Calculated properties

formula	symmetry	case	method	result
Ta2NbRu2Cu	-	(110) film, about 8 Å thick, with Ni for the outermost Ru	HSE06	N(E) within ~0.2 eV of EF 0.518 states/eV per atom
Sc2SbTe (11-20)	No. 160	8.1 Å slab	PBEsol	surface formation energy 0.93 J/m^2